{"formula": "LaCu2P2 (100) surface", "sg": "I4/mmm", "case": "11.6 Å film", "xc": "DFT-HSE06", "average DOS within approximately ±0.2 eV of the Fermi level [states/eV per atom]": 0.195}
{"formula": "ScRu2Ga2", "sg": "P4/mbm", "xc": "DFT-HSE06", "average DOS within approximately ±0.2 eV of the Fermi level [states/eV per atom]": 0.257}